Computed values

formula  symmetry  theory  bulk modulus B [GPa]  observed
RaIn4Te7  Pc  DFT-r2SCAN  19  -
AlB2  P6/mmm  DFT-r2SCAN  194  bulk modulus = 170 GPa
Cs3(P2O2F10)(PF6)  P-1  r2SCAN+rVV10  21  -
LaZnGa2AlP4O  P3m1  DFT-PBEsol  88  -